DFT results

r2SCAN+U shifted to the HSE06 gap predicts that Ca2MnV2O8·2H2O (P-1) has a refractive index at long wavelengths of 1.91, an electronic permittivity of 3.65, a refractive index at 589 nm of 1.96, a birefringence at long wavelengths of 0.049, a birefringence at 589 nm of 0.063 and a Abbe number of 24.
r2SCAN+U predicts that Ca2CrO3(PO4) (Cm) has an elastic constant (C46) of 21.1 GPa.